DFT results

MoSeTe [P-6m2], neutral Mo self-interstitial (Mo_i), 24-site supercell, all Δμ = 0 relative to the elemental phases | PET-OMat-S (machine-learned potential) (remark: doubtful: it includes the strain energy of another functional's geometry) | formation energy: 2.8 eV
HfZr2CN2 [P3m1], neutral N vacancy (next to 6 Zr), 24-atom cell, from the pure elements | GGA-PBEsol | formation energy: 3.4 eV